Crystal	System	Theory	Remark	Bond dissociation energy (BDE) at 0 K [eV]
gas-phase dissociation Ti(NH2)2(NMe2) → Ti(NH2)2 + NMe2	-	r2SCAN-D4//ωB97X-D3(BJ)	not checked against measurements	3.51
gas-phase dissociation InH2(SMe) → InH(SMe) + H	-	ωB97M-V//ωB97X-D3(BJ)	not checked against measurements	3.02
dissociation of SiCl2(SH) into SiCl(SH) and Cl in the gas phase	-	r2SCAN-D4//ωB97X-D3(BJ)	not checked against measurements	3.09
CF2C + CF dissociation channel of the isolated C3F3 molecule	parent molecule: trifluoropropargyl radical	CCSD(T)//ωB97X-D3(BJ)	not checked against measurements	5.13
dissociation of BBr2(SH) into BBr(SH) and Br in the gas phase	-	ωB97M-V//ωB97X-D3(BJ)	not checked against measurements	4.23
dissociation of BH2(NH3) into BH(NH3) and H in the gas phase	-	r2SCAN-D4//ωB97X-D3(BJ)	not checked against measurements; a ground state's spin is unsure	4.19
the gas-phase dissociation RuClBr2 → RuBr2 + Cl	-	ωB97M-V//ωB97X-D3(BJ)	not checked against measurements	2.39
dissociation of SiClBr into SiBr and Cl in the gas phase	-	B2GP-PLYP-D3(BJ)//ωB97X-D3(BJ)	not checked against measurements	4.33